Calculated properties

HISS predicts that interstitial O near the GeO$_{2}$/Ge(001) interface (depth 1.2 Å in Ge (interface 1), bonded to 2 Ge in charge state 0 and to 2 Ge in charge state -2) (remark: one site in one model; shallow levels aren't counted) has a single stable charge state over the full range of E$_{F}$ in the Ge gap of 0.00 e.
HISS predicts that dangling bond on a Ge atom bonded to three Ge, with added OH, near the interface of Al$_{2}$O$_{3}$ on Ge(001) (at a depth of 0.3 Å in Ge, measured from interface 1 between its upper (001) face and Al$_{2}$O$_{3}$) (remark: one site in one model; shallow levels aren't counted; a lower structure may be missing; the passivant also bonds to other atoms; includes a wider rearrangement of the stack) has a single stable charge state over the full range of E$_{F}$ in the Ge gap of 0.00 e.